Calculated properties

amorphous In2O3, O atom (bonded to 3 In at 2.02 to 2.22 Å), defect-free, quenched sample 1 | r²SCAN with semicore states (remark: such values missed their lab check; a learned potential made the glass; the sign means little, as η is near 1) | ¹⁷O quadrupolar coupling constant C_Q: -4.66 MHz